Simulation summary

At the r2SCAN level, monoclinic Sc₂PtSn in P2₁/m, no. 11 shows an incompressibility of 103 GPa.
At the r2SCAN+rVV10 level, orthorhombic BaSrZn₃ in Cmcm, no. 63 shows an imaginary dielectric function ε2 (interband only) at 0.5 eV of 77, an imaginary dielectric function ε2 (interband only) at 0.75 eV of 44, an imaginary dielectric function ε2 (interband only) at 1 eV of 30, an imaginary dielectric function ε2 (interband only) at 1.25 eV of 25, an imaginary dielectric function ε2 (interband only) at 1.5 eV of 18 and an imaginary dielectric function ε2 (interband only) at 2 eV of 8.1.